Calculated properties

At the DFT (r2SCAN) level, Bi on the S site (site 1 of 3) in BaCu₃InS₄ [Ama2, No. 40] (1 in every 16 substituted) shows an a-axis length of 10.64 Å, a cell length b of 10.97 Å, a c of 6.747 Å and a relative change in mean atomic volume of 3.717 %. At the DFT (r2SCAN) level, Hf₂TaNb₃C₆ [P3̄m1, No. 164] shows an a-axis length of 3.198 Å and a c of 15.71 Å. At the DFT (r2SCAN) level, Pd₂As [Cc, No. 9] shows an a-axis length of 3.394 Å, a cell length b of 16.86 Å and a c of 6.569 Å. According to DFT (r2SCAN), Lu substituting for In in PdIn [Pm-3m] (1 in 16) has an a-axis length of 3.276 Å, an average distance from the dopant site to its 8 nearest neighbors of 2.867 Å and a relative change in mean atomic volume of 0.783 %. At the DFT (r2SCAN) level, Rb4CuSi2O7 [P-1] shows an a-axis length of 6.279 Å, a cell length b of 7.132 Å and a c of 7.157 Å. According to DFT (r2SCAN), Hf₃C₂Si [P6₃/mmc, No. 194] has an a-axis length of 3.294 Å and a c of 18.54 Å. According to hybrid DFT (HSE06), Na₂TiTeO₆ [R3, No. 146] has an a-axis length of 5.213 Å and a c of 15.85 Å. According to DFT (r2SCAN), BaI₂O₆ [C2/c, No. 15] has an a-axis length of 12.56 Å, a cell length b of 7.989 Å and a c of 8.538 Å. At the DFT (r2SCAN) level, Mg₂Hf₂Zr [I4/mmm, No. 139] shows an a-axis length of 3.166 Å and a c of 22.27 Å. At the DFT (r2SCAN) level, Ru substituting for Mn in Heusler Co2MnGa [Fm-3m] (1 in 8) shows an a-axis length of 5.699 Å, an average distance from the dopant site to its 8 nearest neighbors of 2.471 Å and a relative change in mean atomic volume of 1.143 %. According to DFT (r2SCAN), Ag substituting for Mg in Ba2MgAl2As4 [P-1] (1 in 4) has an a-axis length of 4.063 Å, a cell length b of 7.520 Å, a c of 8.272 Å, an average distance from the dopant site to its 4 nearest neighbors of 2.749 Å and a relative change in mean atomic volume of 0.069 %. At the DFT (r2SCAN) level, Se on the S site in Cu₂ZnGeS₂Te₂ [C2, No. 5] (1 in every 8 substituted) shows an a-axis length of 12.59 Å, a cell length b of 5.675 Å, a c of 5.667 Å, an average distance from the dopant site to its 4 nearest neighbors of 2.428 Å and a relative change in mean atomic volume of 1.028 %.